Computed values

formula, symmetry, system, method, remark, Seebeck coefficient α for a doping density of 1e+18/cm³ at 900 K [μV K⁻¹], Seebeck coefficient α for a doping density of 1e+19/cm³ at 900 K [μV K⁻¹], Seebeck coefficient α for a doping density of 1e+20/cm³ at 900 K [μV K⁻¹], Seebeck coefficient α for a doping density of 1e+21/cm³ at 900 K [μV K⁻¹]
Cu2MgSn3S8, R-3m, mobile holes (h⁺), r2SCAN + SOC, "The undoped crystal's own electrons and holes change the coefficient by 10 μV/K or more up to 10¹⁸ per cm³ at 600 K and up to 10¹⁹ at 900 K, and the second set's often at heavier doping and lower temperature too. Those values, of which some even have their sign reversed, hang on the gap, and on giving electrons and holes the same relaxation time. r2SCAN usually makes a gap too narrow. HSE06 gives these bands a gap of 1.40 eV", -204, 362, 406, 211